{"formula": "Th3P4", "sg": "I-43d", "case": "temperature: 300", "xc": "Boltzmann equation in r2SCAN", "directionally averaged lattice thermal conductivity κL at 300 K from the r2SCAN phonon BTE [W/mK]": 4.41, "lowest directional κL at 300 K (r2SCAN, phonon BTE) [W/mK]": 4.41, "ratio of largest to smallest principal lattice thermal conductivity at 300 K from the phonon Boltzmann equation at the r²SCAN level": 1.00, "average phonon linewidth-to-frequency ratio at 300 K from the Boltzmann transport equation with r2SCAN [%]": 1.11, "ratio of coherence conductivity κc to total lattice thermal conductivity κL at 300 K (BTE with the r2SCAN functional) [%]": 3.96}
{"formula": "V3GaC2", "sg": "P63/mmc, #194", "xc": "r2SCAN meta-GGA", "rms electron velocity at the Fermi level [10⁵ m/s]": 2.97, "plasma frequency for light polarized along a [eV]": 4.13, "plasma energy along the b direction [eV]": 4.13, "c-axis plasma frequency [eV]": 1.97}
{"formula": "Sc4O3N", "sg": "Pm-3m, #221", "xc": "r2SCAN meta-GGA", "elastic shear modulus [GPa]": 138, "elastic modulus (E) [GPa]": 336}
{"formula": "ScAsTe", "sg": "Pnma, #62", "xc": "r2SCAN meta-GGA", "compression modulus [GPa]": 73}
{"formula": "PdAu3H", "sg": "R-3m, #166", "xc": "r2SCAN meta-GGA", "rms electron velocity at the Fermi level [10⁵ m/s]": 11.28, "plasma frequency for light polarized along a [eV]": 7.88, "plasma energy along the b direction [eV]": 7.88, "c-axis plasma frequency [eV]": 7.21}
{"formula": "KNaLiAs", "sg": "R3m, #160", "xc": "GGA-PBEsol", "compression modulus [GPa]": 14}
{"formula": "ZrTeSe2", "sg": "Pnma, #62", "case": "carriers: both", "xc": "HSE06 with spin-orbit coupling where it matters, averaged at 300 K, over all directions", "HSE06 mean hole effective mass mh* [m_e]": 0.51}
{"formula": "InAl(BO3)2", "sg": "R-3", "case": "temperature: 300", "xc": "r2SCAN meta-GGA", "lattice thermal conductivity along the most conductive direction at 300 K (BTE, r2SCAN) [W/mK]": 19.90, "directionally averaged lattice thermal conductivity κl at 300 K for a monoisotopic composition (Peierls–Boltzmann equation, r2SCAN) [W/mK]": 19.03, "4-phonon to total scattering rate ratio for heat-carrying modes (phonon BTE, r2SCAN, 300 K) [%]": 2.8, "MFP below which phonons contribute 50% of κ_lat at 300 K (r²SCAN, BTE) [nm]": 72.4, "r2SCAN phonon thermal conductivity in the a direction at 300 K from Boltzmann transport theory [W/mK]": 19.90, "BTE-calculated b-direction phonon thermal conductivity κph at 300 K in r2SCAN [W/mK]": 19.90}
{"formula": "NbMoGa8", "sg": "Pm-3m", "xc": "r2SCAN meta-GGA", "calculated electronic band gap [eV]": 0.0}
{"formula": "Bi2SnS4", "sg": "R-3m", "xc": "r2SCAN+rVV10", "calculated electronic band gap [eV]": 0.8, "observed": "Bi2SnS4 (hexagonal): band gap 0.54 eV"}
{"formula": "Ga6Al4O15", "sg": "C2/m", "xc": "r2SCAN meta-GGA", "crystal density [g/cm3]": 5.07, "signed distance to the hull of all other phases (positive above) [meV/atom]": 16, "atomisation energy per atom [eV atom⁻¹]": 5.52}
{"formula": "ZnCo2O4 (zinc cobaltite)", "sg": "R3m, #160", "xc": "Boltzmann equation in r2SCAN", "ratio of coherence conductivity κc to total lattice thermal conductivity κL at 300 K (BTE with the r2SCAN functional) [%]": 1.45, "average phonon linewidth-to-frequency ratio at 300 K from the Boltzmann transport equation with r2SCAN [%]": 0.90}
{"formula": "Cr3SnS8", "sg": "R-3m, #166", "xc": "r2SCAN meta-GGA", "crystal density [g/cm3]": 3.69, "signed distance to the hull of all other phases (positive above) [meV/atom]": 138, "atomisation energy per atom [eV atom⁻¹]": 3.73, "N(EF) [per eV per atom]": 0.56}
{"formula": "ScZr2N3", "sg": "Pnnm, #58", "xc": "r2SCAN meta-GGA", "crystal density [g/cm3]": 6.31, "signed distance to the hull of all other phases (positive above) [meV/atom]": -4, "atomisation energy per atom [eV atom⁻¹]": 7.02, "N(EF) [per eV per atom]": 0.14}
{"formula": "CaHfZrN3", "sg": "P3m1, #156", "xc": "r2SCAN meta-GGA", "elastic shear modulus [GPa]": 147, "elastic modulus (E) [GPa]": 355}
{"formula": "SrMg2(PO4)2", "sg": "P-3, #147", "xc": "r2SCAN meta-GGA", "lattice thermal conductivity along the most conductive direction at 300 K (BTE, r2SCAN) [W/mK]": 1.95}
{"formula": "Ba7SrCaSi12O15(CN2)6N8", "sg": "P1, #1", "xc": "PBE0, of the electrons alone, at long wavelengths", "linear birefringence": 0.168, "real part of the refractive index": 1.725}
{"formula": "NdZn3Pb", "sg": "I4mm, #107", "xc": "isotropic Eliashberg theory in r2SCAN", "isotropic Eliashberg Tc (r2SCAN) [K]": 0.1}
{"formula": "HfF3 (hafnium trifluoride)", "sg": "Pm-3m, #221", "xc": "r2SCAN+rVV10", "plasma frequency for light polarized along a [eV]": 3.38, "plasma energy along the b direction [eV]": 3.38, "c-axis plasma frequency [eV]": 3.38, "maximum directional plasma frequency ωp,max [eV]": 3.38}
{"formula": "Ga3Rh5O12", "sg": "P1, #1", "xc": "r2SCAN meta-GGA", "compression modulus [GPa]": 248}
{"formula": "LuAP perovskite", "xc": "r2SCAN meta-GGA", "cell volume per atom [A^3/atom]": 10}
{"formula": "Hf4CN3", "sg": "Pm-3m, #221", "xc": "r2SCAN meta-GGA", "cell volume per atom [A^3/atom]": 12}
{"formula": "LiGa3As2Se2 (001)", "sg": "P-4m2, #115", "xc": "r2SCAN+rVV10", "remark": "may be polar", "surface energy per unit area [J/m^2]": 1.1}
{"formula": "stannite Cu2CdSiTe4", "sg": "I-42m, #121", "xc": "r2SCAN+rVV10", "lattice thermal conductivity along the most conductive direction at 300 K (BTE, r2SCAN) [W/mK]": 5.40}